formula	system	theory	remark	result
gaseous Zr(NH2)2(NMe2)2	name: diamidobis(dimethylamido)zirconium	binary-encounter-Bethe (BEB) theory on Hartree-Fock orbitals with an ωB97M-V threshold	not checked against measurements; Hartree-Fock's electronic state may differ from DFT's	total ionization cross section at an incident electron energy of 8 eV 0.0380 Å²; total ionization cross section at an incident electron energy of 10 eV 0.567 Å²; total ionization cross section at an incident electron energy of 12 eV 1.65 Å²; total ionization cross section at an incident electron energy of 15 eV 3.89 Å²; total ionization cross section at an incident electron energy of 20 eV 9.09 Å²; total ionization cross section at an incident electron energy of 30 eV 16.8 Å²
gas-phase dissociative ionization e⁻ + InMe2(OH) → InMe(OH)⁺ + CH3 + 2 e⁻	-	ωB97M-V//ωB97X-D3(BJ)	not checked against measurements	thermodynamic energy threshold E_thr at 0 K 9.32 eV